bare Ni(111), ordered monolayer of the phosphonic acid C12H24F3O3P (R-PO(OH)2 → RPO3H* + ½ H2, R = 12,12,12-trifluorododecyl), 3.85 molecules per nm², 1 per cell
functional: optB88-vdW on rev-vdW-DF2 geometries
remark: not checked against measurements; uncertain by about 0.2 μB
spin moment of the ferromagnetic slab after coating minus that before: 0.2 μB per molecule